Computed values

We ran r2SCAN with HSE06 band edges on Mg on Ga's site in CuAuGa2O4 in P-6m2 (in the growth that favours it most) and found that its defect formation energy E^f for a mid-gap Fermi level is -0.18 eV.